Computed values

crystal  space group  case  functional  remark  surface energy γ [J/m^2]
PdAlO2 (01-12) surface  R-3m, No. 166  -  DFT (r2SCAN)  -  1.31
Na3As (100) surface  Fm-3m, No. 225  -  r²SCAN+rVV10  -  0.46
SrCeGd11Cu3O24 (011) surface  P-1, No. 2  -  DFT (r2SCAN)  may be polar  1.00
Ga4As2O9  Cccm  (221) surface  DFT (r2SCAN)  -  0.90
Y2C3  I-43d  (310) surface  r²SCAN+rVV10  -  1.43
Y2Zn6Th2O6S7 (101) surface  P-4m2, No. 115  -  DFT (r2SCAN)  -  0.81
cinnabar-type HgTe (10-12) surface  -  -  r²SCAN+rVV10  -  0.32
Zn2AuAlTe4 (001) surface  I-42m, No. 121  -  DFT (r2SCAN)  -  0.36